DFT results

* Li2TlInF6 [R-3]: r2SCAN with spin–orbit coupling magnitude of the valence-band spin splitting 0.00 meV, valence-band spin-splitting constant 0.00 eV Å, magnitude of the conduction-band spin splitting 0.00 meV, conduction band spin splitting parameter α_c 0.00 eV Å
* CoMgSc [Cmcm]: r²SCAN single-crystal elastic constant C44 56.2 GPa, single-crystal elastic constant C55 54.8 GPa, single-crystal elastic constant C66 41.1 GPa